First-principles data

Task: estimate the HSE06 + transition-state theory with r²SCAN prefactors result for H_i defect in amorphous In-Ga-Zn oxide, cation ratio In:Ga:Zn = 1:3:2 (168-atom model no. 8) (remark: a learned potential made the glass; the activation energy is too high, to judge by measurements).
Answer: log D0 (base 10, D0 in cm²/s) from the Arrhenius relation D = D0 exp(-Ea/kT), q = +1, 100 to 400 °C -1.4